| formula | space group | case | theory | remark | result |
|---|---|---|---|---|---|
| BeZn5S3Te3 | P3m1 | - | GGA-PBEsol | - | bulk elastic modulus 62 GPa |
| HgGaBr4 | P-1 | - | r²SCAN+D3(BJ) | - | heat of formation -1.00 eV/atom |
| ZrNb2C2 (zirconium niobium carbide) | R-3m | - | HSE03 | - | density of states within about 0.2 eV of the Fermi energy 0.217 states/eV per atom |
| Sr3Y4O9 (strontium yttrium oxide) | R3 | - | SevenNet-0 (machine-learned potential) | - | Hill shear modulus 43.75 GPa; polycrystalline Young's modulus (Hill) 115.3 GPa; single-crystal elastic constant C11 179.8 GPa; single-crystal elastic constant C12 87.72 GPa; single-crystal elastic constant C13 55.40 GPa; single-crystal elastic constant C33 195.7 GPa |
| CsKPdGe2 (cesium potassium palladium germanide) | P-6m2 | - | LDA | - | effective mass of electrons 0.30 m_0 |
| In3GaO6 | R3 | - | r²SCAN | - | ρ 7.125 g cm⁻³; average nearest-neighbor distance 2.045 Å; a 5.379 Å; unit cell dimension c 14.23 Å; ⟨d⟩ from the O site to its 4 NNs 2.148 Å |
| Lu2NO | R-3m | - | GGA-PBEsol | without LO-TO splitting | maximum zone-center phonon frequency (no LO-TO splitting) 496 cm⁻¹ |
| B2 NiMn | - | +1.6% uniaxial deformation along [110], cell otherwise fixed | HSEsol | - | density of states within about 0.2 eV of the Fermi energy 0.130 states/eV per atom; spin polarization ratio near the Fermi energy 100 %; highest spin moment of any atom 4.042 μB; elastic strain energy 2.511 meV atom⁻¹; applied uniaxial stress (σ > 0 for tension) 4.282 GPa |
| LaCN2I | P21/m | - | HSE06+BSE | - | index of refraction n at a wavelength of 589 nm accounting for electron-hole attraction 2.474 |
| MgBeZn2S4 | P3m1 | - | HSE06 | - | wavenumber of the lowest-lying optical phonon at the Brillouin zone centre (negative if imaginary) 59.02 cm⁻¹ |
| ordered Mg0.5Cd0.5Se | R3m | - | GLLB-SC | - | computed Eg^dir 2.613 eV |
| In4As3Sb | R3m | -0.5% biaxial strain in the (0001) plane | r²SCAN | - | atomic volume 29.9 A^3/atom |
| LaIr5Al2 intermetallic | I4/mmm | - | r²SCAN | - | computed band-gap energy 0.00 eV |
| Zn2Sb | P63/mmc | on the lattice of Au2Sb | HSE06 | - | density of states within about 0.2 eV of the Fermi energy 0.408 states/eV per atom |
| MnZnGe (manganese zinc germanide) | P4/nmm | - | r²SCAN | not the ground state | computed band-gap energy 0.00 eV |
| AgCuCdSiS4 | I-4 | - | GGA-PBEsol | - | θD^el 282.3 K |